DFT results

| formula | symmetry | case | functional | remark | work function Φ [eV] |
|---|---|---|---|---|---|
| (100)-oriented Ga$_2$ZnPdLa surface | I$\bar{4}$m2 | 8.7 Å slab | HSE12s | - | 3.57 |
| (11$\bar{2}$0)-oriented ZnTaTiC surface | R3m | 6.1 Å slab | PBEsol | - | 3.29 |
| (101)-oriented InSc$_8$S$_4$ surface | I4/m | 10.3 Å slab | PBEsol | - | 3.25 |
| MgAu8Al2 | C2/m | (100) surface, 13.8 Å film | HSE06 | - | 4.56 |
| (010)-oriented Sn$_2$Pd$_5$ surface | Ibam | 12.5 Å slab | PBEsol | - | 4.45 |
| CaCoSi | P4/nmm | (100) surface, 17.4 Å film | r2SCAN | - | 3.38 |
| (10$\bar{1}$0)-oriented AlAu$_5$ surface | P$\bar{6}$2m | 4.3 Å slab | HSE12s | doubtful: the k-mesh, or the interpolation on it, may be too coarse | 4.85 |
| (11$\bar{2}$0)-oriented Co$_3$Ru surface | P$\bar{6}$m2 | 5.1 Å slab | PBEsol | - | 4.63 |
| CaLa4Au5 | P4/mmm | (101) surface, 10.8 Å film | optB88-vdW | - | 2.77 |
| (0001)-oriented Mo$_4$V surface | R$\bar{3}$m | 8.9 Å slab | PBEsol | - | 4.04 |
| (100)-oriented AgRuSrP surface | P4/nmm | 4.0 Å slab | LDA | - | 4.20 |
| Y5Ru4Ni | P4/mmm | (101) surface, 13.2 Å film | HSE06 | - | 3.13 |
| (100)-oriented GaInPSb surface | Pmm2 | 6.3 Å slab | r²SCAN+rVV10 | doubtful | 4.65 |
| (100)-oriented CuIr$_2$Mg$_3$ surface | Cmmm | 8.6 Å slab | mBEEF | - | 3.92 |
| FeCo2 | C2/m | (001) surface, 4.0 Å film | r2SCAN | - | 4.85 |
| (100)-oriented Bi$_2$Pd$_4$Ca surface | P4$_2$/mnm | 12.0 Å slab | WC | - | 3.37 |